[RPBE//rev-vdW-DF2] reaction Ni(CH2CHCH2)(Cp)* → Ni(Cp)* + CH2CHCH2* on Ni/Si-terminated NiSi(111) precovered with 2.6 N(CH3)2 per nm², 1.16 nm² cell (remark: the barrier may be too high, as the path starts above the reactants' lowest state; the layer rearranges into a higher form than its reference, and a lower one may exist; it binds differently on the clean surface): transition-state energy relative to that on the clean surface, both referenced to the gas phase = 1.97 eV
[r²SCAN+rVV10//rev-vdW-DF2] reaction Cu(P(CH3)3)(acac)* → Cu(P(CH3)3)* + acac* on Al-terminated θ-CuAl2(001) precovered with 1.6 acac per nm², 1.83 nm² cell, acac: acetylacetonate (remark: the same calculation in rev-vdW-DF2 missed its lab check on clean surfaces' barriers; the layer rearranges into a higher form than its reference, and a lower one may exist; only an estimate, as no saddle converged; the clean surface's value is doubtful): transition-state energy relative to that on the clean surface, both referenced to the gas phase = 0.07 eV
[optB88-vdW//rev-vdW-DF2] reaction SiH2Cl2* → SiH2Cl* + Cl* on Si-terminated IrSi(011) (axes b < a < c) precovered with 2.5 CH2CHCH2 per nm², 1.57 nm² cell (remark: the same calculation in rev-vdW-DF2 missed its lab check on clean surfaces' barriers; DFT didn't follow the whole path; the clean surface's value is doubtful): transition-state energy relative to that on the clean surface, both referenced to the gas phase = 0.52 eV
[rev-vdW-DF2] N2H4* dissociation to NH2NH* and H* on the Ir(111) surface with 1.2 preadsorbed EtCp ligands per nm², 1.61 nm² cell (remark: this method missed its lab check on clean surfaces' barriers; the clean surface's cell may differ in width): transition-state energy relative to that on the clean surface, both referenced to the gas phase = 0.35 eV
[r²SCAN+rVV10//rev-vdW-DF2] formation of OH* and H* from H2O* on the Mo(321) slab with Cp preadsorbed at a surface density of 2.4 nm⁻², 1.67 nm² cell (remark: the same calculation in rev-vdW-DF2 missed its lab check on clean surfaces' barriers; the layer has a lower arrangement that the search missed; the clean surface's cell may differ in width): transition-state energy relative to that on the clean surface, both referenced to the gas phase = 0.29 eV
[rev-vdW-DF2] reaction Rh(MeCp)(chd)* → Rh(MeCp)* + chd* on Rh(111) precovered with 10.2 H per nm², 1.57 nm² cell, chd: 1,3-cyclohexadiene (remark: this method missed its lab check on clean surfaces' barriers; the saddle is mainly another motion than the bond's breaking; the clean surface's value is doubtful): transition-state energy relative to that on the clean surface, both referenced to the gas phase = 0.57 eV
[r²SCAN+rVV10//rev-vdW-DF2] reaction Ru(cymene)(chd)* + O* → Ru(cyclo[C(C(CH3)2)CHCHC(CH3)CHCH])(chd)* + OH* on Ru(0001) precovered with 5.0 O per nm², 1.59 nm² cell, chd: 1,3-cyclohexadiene, cymene: p-cymene (remark: the same calculation in rev-vdW-DF2 missed its lab check on clean surfaces' barriers; the clean surface's cell may differ in width): transition-state energy relative to that on the clean surface, both referenced to the gas phase = 1.26 eV
[optB88-vdW//rev-vdW-DF2] elementary step TaF5* → TaF4* + F* on Al3Ta(110) (Al termination) with CH3 pre-adsorbed at 7.2 per nm², 1.4 nm² cell (remark: the same calculation in rev-vdW-DF2 missed its lab check on clean surfaces' barriers; the layer has a lower arrangement that the search missed; the saddle has no imaginary mode on a rigid slab; the layer rearranges into a lower form than its reference): transition-state energy relative to that on the clean surface, both referenced to the gas phase = 1.98 eV
[r²SCAN+rVV10//rev-vdW-DF2] reaction Sc(Me-amd)3* → Sc(CH3NC(CH3)NCH2)(Me-amd)2* + H* on Al/Sc-terminated Al3Sc(111) precovered with 15.3 Al per nm², 2.03 nm² cell, Me-amd: N,N'-dimethylacetamidinate (remark: the same calculation in rev-vdW-DF2 missed its lab check on clean surfaces' barriers; the surface itself rearranges; the layer rearranges into a higher form than its reference, and a lower one may exist; it binds differently on the clean surface): transition-state energy relative to that on the clean surface, both referenced to the gas phase = 0.51 eV
[r²SCAN+rVV10//rev-vdW-DF2] elementary step SiCl4* → SiCl3* + Cl* on Si-terminated WSi2(112) (tetragonal phase) at an initial Cl* coverage of 8.0 nm⁻², 1.24 nm² cell (remark: the same calculation in rev-vdW-DF2 missed its lab check on clean surfaces' barriers; the layer has a lower arrangement that the search missed; the barrier may be too high, as the path starts above the reactants' lowest state; the surface itself rearranges; the layer rearranges into a higher form than its reference, and a lower one may exist; may include a further rebuilding of the surface; the clean surface's value is doubtful; it binds differently on the clean surface): transition-state energy relative to that on the clean surface, both referenced to the gas phase = 2.73 eV
[optB88-vdW//rev-vdW-DF2] the reaction Ru(Me-amd)2(CO)2* → Ru(Me-amd)(CO)2* + Me-amd* on Al-terminated RuAl(100) precovered with 4.3 C2H5 per nm², 1.61 nm² cell, Me-amd: N,N'-dimethylacetamidinate (remark: the same calculation in rev-vdW-DF2 missed its lab check on clean surfaces' barriers; the barrier may be too high, as the path starts above the reactants' lowest state; only an estimate, as no saddle converged; it binds differently on the clean surface; the clean surface's value is doubtful): transition-state energy relative to that on the clean surface, both referenced to the gas phase = 1.92 eV
[optB88-vdW//rev-vdW-DF2] the reaction SiH2Cl2* → SiH2Cl* + Cl* on Ni-terminated δ-Ni2Si(100) (axes b < a < c) precovered with 13.4 Si per nm², 1.05 nm² cell (remark: the same calculation in rev-vdW-DF2 missed its lab check on clean surfaces' barriers; the surface itself rearranges; it binds differently on the clean surface): transition-state energy relative to that on the clean surface, both referenced to the gas phase = 1.06 eV